{"formula": "corundum (Al2O3)", "case": "Ru_Al, charge +1, spin 1, about C1 symmetry, nucleus: Al with 6 O at 1.83 to 2.02 Å, 2.85 Å from the atom with the most spin", "xc": "HSE06", "remark": "the isotropic part lacks core polarization", "isotropic component of the aluminum-27 hyperfine interaction [MHz]": 7.17, "²⁷Al anisotropic hyperfine constant b (A∥ = a + 2b) [MHz]": 0.97}
{"formula": "wurtzite AlN", "sg": "P6_3mc", "case": "Ca_Al–Mg_Al pair, charge 0, spin 1, about Cs symmetry, nucleus: Al with 4 N at 1.86 to 1.94 Å, 1.94 Å from the atom with the most spin", "xc": "r2SCAN on HSE06 geometries", "remark": "the ground state is unsure; the isotropic part lacks core polarization", "isotropic component of the aluminum-27 hyperfine interaction [MHz]": -10.4, "²⁷Al anisotropic hyperfine constant b (A∥ = a + 2b) [MHz]": 0.38}